DFT results

| compound | symmetry | system | theory | remark | ⁷⁵As NQCC [MHz] | integrated spin magnetization in the atom's Voronoi volume [electrons] |
|---|---|---|---|---|---|---|
| zinc-blende GaAs | F-43m | Se on As's site next to a vacancy of Ga, charge 0, spin 1, about Cs symmetry, nucleus: As with 4 Ga at 2.45 to 2.48 Å, 4.09 Å from the atom with the most spin, mean of 2 alike | DD-PBE0 on HSE06 geometries | the ground state is unsure | 13.6 | 0.043 |